We ran PBEsol+DMFT on Ti6Ga2C (Fm-3m) and found that its largest lasting moment of a d shell in the paramagnet is 0.268 μB, its largest instantaneous moment of a d shell is 1.631 μB and its mass enhancement of the quasiparticles is 1.239. When tetragonal intermetallic Cr3Al4 (I4/mmm) (under biaxial strain of -1.6% in the (001) plane) is calculated with PBEsol+DMFT, the largest lasting moment of a d shell in the paramagnet is 1.852 μB and the largest instantaneous moment of a d shell is 2.583 μB. When rhombohedral titanium tin tantalum sulfide (TiSnTaS6) (R3) is calculated with PBEsol+DMFT, the largest lasting moment of a d shell in the paramagnet is 0.076 μB, the largest instantaneous moment of a d shell is 1.455 μB and the mass enhancement of the quasiparticles is 1.054. When tetragonal intermetallic Nb2Fe2In (P4/mbm) is calculated with PBEsol+DMFT, the largest lasting moment of a d shell in the paramagnet is 0.368 μB, the largest instantaneous moment of a d shell is 1.799 μB and the mass enhancement of the quasiparticles is 1.414. We ran PBEsol+DMFT on tetragonal intermetallic Sc4CoCu3 (P4/mmm) (under biaxial strain of -1.2% in the (001) plane) and found that its largest lasting moment of a d shell in the paramagnet is 0.280 μB, its largest instantaneous moment of a d shell is 1.416 μB and its mass enhancement of the quasiparticles is 1.187. We ran PBEsol+DMFT on orthorhombic strontium calcium palladium oxide (SrCaPd2O6) (Amm2) (uniaxially strained by -2.4% along [010]) and found that its largest lasting moment of a d shell in the paramagnet is 0.028 μB and its largest instantaneous moment of a d shell is 1.114 μB. We ran PBEsol+DMFT on V2N (P42/mnm) and found that its largest lasting moment of a d shell in the paramagnet is 0.251 μB, its largest instantaneous moment of a d shell is 1.829 μB and its mass enhancement of the quasiparticles is 1.346. We ran PBEsol+DMFT on monoclinic zirconium titanium cobalt germanide (Zr3TiCo4Ge4) (Pm) (uniaxially strained by +1.6% along [100]) and found that its largest lasting moment of a d shell in the paramagnet is 0.221 μB, its largest instantaneous moment of a d shell is 1.619 μB and its mass enhancement of the quasiparticles is 1.297.